| Compound | Space group | Case | Method | Remark | Result |
|---|---|---|---|---|---|
| TaAl | P6$_{3}$/mmc, no. 194 | neutral Ta antisite on the Al site ($\mathrm{Ta_{Al}}$), Ta-rich environment, 36 atoms per supercell | DFT-r2SCAN | - | formation energy 0.5 eV |
| Y$_{5}$PtTe$_{4}$ | I4/mmm, no. 139 | - | DFT-HSE06 | doubtful: it includes the strain energy of another functional's geometry | formation energy -1.5 eV per atom |